{"formula": "rock-salt vanadium(IV) carbide", "sg": "Fm-3m", "case": "biaxially strained by -0.8% in the (001) plane", "xc": "PET-MAD-S 1.6 (machine-learned potential)", "E(ε) − E(0) [meV/atom]": 2.366, "average in-plane stress (σxx + σyy)/2 (tensile > 0) [GPa]": -5.379}
{"formula": "Ba2Sb2O5", "sg": "P2_1/c", "case": "biaxially strained by +1% in the (001) plane", "xc": "PBE", "E(ε) − E(0) [meV/atom]": 1.245, "average in-plane stress (σxx + σyy)/2 (tensile > 0) [GPa]": 1.224}
{"formula": "AuCuSn2", "sg": "Imm2", "case": "biaxially strained by +1% in the (010) plane", "xc": "SevenNet-0 (machine-learned potential)", "E(ε) − E(0) [meV/atom]": 1.161, "average in-plane stress (σxx + σyy)/2 (tensile > 0) [GPa]": 0.862}
{"formula": "magnesium germanium nitride (MgGeN2)", "sg": "P3m1", "case": "uniaxial [0001] strain of +0.8%", "xc": "r2SCAN+D3(BJ)", "E(ε) − E(0) [meV/atom]": 0.595, "σ (uniaxial, tension positive) [GPa]": 2.174}
{"formula": "WMoS2Se2", "sg": "P3m1", "case": "+1.5% biaxial strain in the (0001) plane", "xc": "LDA (VWN)", "remark": "doubtful: it includes the strain energy of another functional's geometry", "E(ε) − E(0) [meV/atom]": 14.17}
{"formula": "Y2ScAlN4", "sg": "R-3m", "case": "biaxially strained by +1.5% in the (10-10) plane", "xc": "PBE", "E(ε) − E(0) [meV/atom]": 5.638, "average in-plane stress (σxx + σyy)/2 (tensile > 0) [GPa]": 4.731}
{"formula": "zinc-blende tin monocarbide", "case": "uniaxial [110] strain of +0.8%", "xc": "PET-MAD-S 1.6 (machine-learned potential)", "E(ε) − E(0) [meV/atom]": 0.666, "σ (uniaxial, tension positive) [GPa]": 1.681}
{"formula": "ZrHfO4", "sg": "P21/c", "case": "-2.25% uniaxial strain along [001]", "xc": "MACE-MPA-0+D3(BJ) (machine-learned potential)", "E(ε) − E(0) [meV/atom]": 3.365, "σ (uniaxial, tension positive) [GPa]": -3.599}
{"formula": "alpha2-Ti3Ga", "case": "uniaxial [11-20] strain of -1.5%", "xc": "PET-MAD-S 1.6+D3(BJ) (machine-learned potential)", "E(ε) − E(0) [meV/atom]": 1.600, "σ (uniaxial, tension positive) [GPa]": -2.359}
{"formula": "Ag3Cu3Al2", "sg": "R-3m", "case": "biaxially strained by -1.2% in the (0001) plane", "xc": "MACE-MPA-0 (machine-learned potential)", "E(ε) − E(0) [meV/atom]": 2.882, "average in-plane stress (σxx + σyy)/2 (tensile > 0) [GPa]": -2.628}
{"formula": "HfO2", "sg": "P42/nmc", "case": "-3% biaxial strain in the (110) plane", "xc": "MACE-MPA-0 (machine-learned potential)", "E(ε) − E(0) [meV/atom]": 28.43, "average in-plane stress (σxx + σyy)/2 (tensile > 0) [GPa]": -14.68}
{"formula": "InGa5P6", "sg": "Cm", "case": "+1.2% shear strain between [100] and [001]", "xc": "GFN1-xTB (tight binding)", "E(ε) − E(0) [meV/atom]": 0.324, "shear stress τ [GPa]": 0.375}
{"formula": "ZnIn2S4", "case": "sheet, -2.4% biaxial strain in its plane", "xc": "PBE", "E(ε) − E(0) [meV/atom]": 13.20, "average in-plane stress (tensile positive) [N/m]": -4.489}
{"formula": "Ba2ZrTiO6", "sg": "P4/mmm", "case": "uniaxial [110] strain of +1.6%", "xc": "rigid-ion Morse (force field)", "E(ε) − E(0) [meV/atom]": 2.649, "σ (uniaxial, tension positive) [GPa]": 3.811}
{"formula": "In4SbBi3", "sg": "Pmma", "case": "+4.5% shear, axes [100] and [001]", "xc": "WC", "remark": "doubtful", "E(ε) − E(0) [meV/atom]": 2.357}
{"formula": "Nb2CN", "sg": "P4/mmm", "case": "+2.25% shear, axes [110] and [001]", "xc": "SevenNet-l3i5 (machine-learned potential)", "E(ε) − E(0) [meV/atom]": 1.315, "shear stress τ [GPa]": 1.680}